First-principles data

Task: estimate the HISS result for Y on a lattice site in C [Fd-3m] (net spin 0 μB at charge +1 and 1 μB at charge 0) (remark: the spin is unsure; may be a broken-symmetry spin state; such values missed their lab check).
Answer: luminescence band width at 0 K for capture of an electron by the defect with charge +1 0.28 eV and 0 K emission peak width (FWHM) for capture of a VBM hole by the 0 charge state 0.24 eV

Q: What does LC-ωPBE-D3(BJ)/SMD//B3LYP-D4 give for the aqueous cleavage of the Si-Si bond of SiH-Si under the dimer of a nine-atom cage cut from Si(100) and capped with H (a cluster model of silicon) by HF2⁻ (3 further explicit waters, etchant at 1 mol/L, associative path) (remark: this method missed its lab check)?
A: The Gibbs free energy of association of the separated reactants into the reactant complex at 25 °C is 29.1 kJ mol⁻¹, the Gibbs activation energy ΔG‡ of TS1 measured from the separate reactants (2 H transfers with formation of the Si-F bond, 25 °C) is 82.5 kJ mol⁻¹, the ΔG of the adduct intermediate with respect to the separate reactants at 25 °C is 70.7 kJ mol⁻¹, the Gibbs free energy of TS2 (Si–Si cleavage and H transfer) relative to the separated reactants at 25 °C is 124.3 kJ mol⁻¹ and the Gibbs free energy of the product complex relative to the separated reactants at 25 °C is -32.7 kJ mol⁻¹.

Q: What does r²SCAN on r²SCAN+rVV10 geometries give for an Al atom (in C2H6Al; bonded to 2 C, and to 3 Cu of the surface) of the adsorbed product of the step AlHMe2 → AlMe2* + H* on pristine copper (111) substrate (coverage 1.14 per nm²) (remark: the product may have lower forms)?
A: The initial-state Bader charge of Al (no core hole) is 2.02 e, the net Bader charge of the core-ionized aluminum atom, core-hole charge included is 1.30 e and the extra electrons in the adsorbate's Bader volumes with the core hole relative to the ground state (overestimate of charge transfer) is 1.38.

Task: estimate the HSE06 (relaxed in HSE06) result for substitutional F at the O site in a-InGaZnO with In:Ga:Zn = 1:3:2 (at an O site originally bonded to Ga at 1.85 Å, Ga at 1.87 Å, Ga at 1.89 Å) (remark: a learned potential made the glass; not checked against measurements; one site in one model; one of its charges may have a lower form; the ion has left its site, so it's more like an interstitial near a neutral vacancy).
Answer: E_CBM - E(+/−) -0.18 eV